First-principles data

Compound & Symmetry & Case & Method & Remark & Result \\
\hline
HfO$_{2}$ (polar orthorhombic Pca2₁) doped with Lu on 6.25% of the cation sublattice and charge-balanced by vacancies on 1.56% of O sites & - & (111) layer biaxially strained by 0%, one Hf$_{30}$Lu$_{2}$O$_{63}$ quasirandom cell, no configurational averaging & r2SCAN+rVV10 & - & average Born effective charge of Lu 3.84 e; average Born effective charge of Hf 5.17 e; average Born effective charge of O -2.58 e \\
ordered Ga$_{0.5}$Al$_{0.5}$Sb & P$\bar{4}$m2 & vanadium substitutional on Al, chemically ordered alloy, growth conditions giving the lowest formation energy, Δμ(V) = -0.36 eV, Δμ(Al) = -0.36 eV with respect to elemental V and Al & r2SCAN+rVV10 with HSE06 band edges & a lower state may be missing; not checked against measurements & formation energy at the VBM for charge state +2 2.22 eV \\
a-InGaZnO$_{4}$ model prepared by cooling at 3 K/ps & - & O atom (bonded to 1 In, 1 Ga and 2 Zn; 3.13 Å from the defect) at an O vacancy (charge 0; the missing O was bonded to 2 In and 1 Ga; nearest metals In at 1.4 Å, In at 2.3 Å, Ga at 2.4 Å, In at 3.1 Å and Zn at 3.2 Å) & LAK on r2SCAN geometries & such values missed their lab check; a learned potential made the glass & nuclear quadrupole coupling constant C_Q of ¹⁷O 4.53 MHz \\
IrAl & Pm-3m & randomly placed interstitial N atoms, 11.8 per 100 lattice sites, begun on the site that a learned potential chose, atoms at rest, averaged over directions & r2SCAN + Kubo-Greenwood on PBEsol geometries & not checked against measurements; spin-orbit coupling, which is left out, would probably raise it; the interstitials may not be on their most stable site; another site could change it twofold or more; many interstitials left their starting site & ρ$_{res}$ 207 μΩ-cm; residual resistivity per unit defect concentration 18 μΩ cm per % of sites \\
gallium mononitride & - & N$_\text{i}$-P$_\text{N}$ pair, charge 0, spin 1/2, about Cs symmetry, nucleus: Ga with 4 N at 1.90 to 1.94 Å and 1 P at 2.67 Å, 2.67 Å from the atom with the most spin, mean of 2 alike & DD-PBE0 on HSE06 geometries & the isotropic part lacks core polarization & gallium-69 contact hyperfine constant 44.9 MHz; ⁶⁹Ga anisotropic hyperfine parameter b (A∥ = a + 2b) 7.68 MHz \\
Pca2₁ HfO$_{2}$ with Sr on 6.25% and W on 6.25% of the cation sites & - & zero stress, single Hf$_{28}$Sr$_{2}$W$_{2}$O$_{64}$ SQS cell, homogeneous polarization switching with polar and spacer layers interchanged & r2SCAN+rVV10 & - & mean anion displacement between the two polarization states, relative to the cations 0.564 angstrom; effective charge per anion over the polarisation reversal path -1.96 e \\
rhombohedral Bi2Se3 & R-3m & Nb on Bi's site & DD-RSH-CAM & - & d$_{min}$(Nb–Se), q = +2 2.51 angstrom; Nb dopant offset from the lattice site at q = +2 0.12 angstrom; d$_{min}$(Nb–Se), q = +1 2.57 angstrom; Nb dopant offset from the lattice site at q = +1 0.18 angstrom \\
ordered Hf$_{0.5}$Zr$_{0.5}$O$_{2}$ & Pc & Pt$_\text{Hf}$, polar orthorhombic phase, Hf and Zr in alternate (001) planes, charge +1, spin 1/2, about C1 symmetry, nucleus: O with 1 Pt at 1.92 Å, 1 Zr at 2.38 Å and 1 Hf at 2.43 Å, with the most spin & r2SCAN on HSE06 geometries & - & ¹⁷O NQCC 8.57 MHz; net unpaired spin inside the atomic Voronoi polyhedron 0.494 electrons \\
decomposition of SiHCl$_{3}$* to SiCl$_{3}$* + H* over silicon-terminated TaSi$_{2}$(10$\bar{1}$2) with preadsorbed bromine (7.9 atoms/nm²) & - & 1.53 nm² surface supercell & harmonic transition-state theory on RPBE//rev-vdW-DF2 & the surface itself rearranges; the layer has a lower arrangement that the search missed; the barrier may be too high, as the path starts above the reactants' lowest state; the layer rearranges into a higher form than its reference, and a lower one may exist; may include a further rebuilding of the surface; may be too fast, as any rise to the separated fragments isn't counted; the reactant is unbound in this method, so this means little & decadic logarithm of the forward rate coefficient in s⁻¹ at 200 °C -17.8; decadic logarithm of the forward rate coefficient in s⁻¹ at 300 °C -12.5; decadic logarithm of the forward rate coefficient in s⁻¹ at 400 °C -8.7 \\
3-layer stack of α-In2Se3-type Ga2Se3 (fourfold side down) in AbBcA BaAcB AbBcA stacking & - & stacking listed bottom to top, anions in uppercase & r2SCAN+rVV10 & not checked against measurements; rough, as the gap is nearly or fully closed & average electrostatic potential at the atoms of layer 2 relative to those of layer 1 (layers numbered from the bottom) -744.3 mV; interlayer electron transfer from layer 1 up to layer 2 -13.46 ×10¹² cm⁻²; average electrostatic potential at the atoms of layer 3 relative to those of layer 2 (layers numbered from the bottom) -711.6 mV; interlayer electron transfer from layer 2 up to layer 3 -13.89 ×10¹² cm⁻² \\
aluminium nitride & - & Sc$_\text{Al}$-Ca$_\text{Al}$ pair, charge 0, spin 1/2, about C1 symmetry, nucleus: Sc with 5 N at 2.01 to 2.88 Å, part of the defect, 4.0 Å from the atom with the most spin & DD-PBE0 on HSE06 geometries & - & net unpaired spin inside the atomic Voronoi polyhedron 0.001 electrons \\
amorphous GeSe2 & - & reaction Ge-Se + HCl → Ge-Cl + H-Se of one molecule with one Ge-Se bond, at one 2.5 Å bond picked for a low transition state, with the attacked Ge bonded to 3 Se, and the leaving Se to 2 Ge at an angle of 93° to the bond & r2SCAN on r2SCAN+rVV10 geometries & barely checked against measurements; a learned potential made the glass; probably about 0.2 eV too low, to judge by coupled cluster on molecules & saddle-point energy (isolated molecule + pristine glass taken as zero) 0.52 eV; barrier to reaction from the molecule's energetically most favourable state beside the bond 0.70 eV \\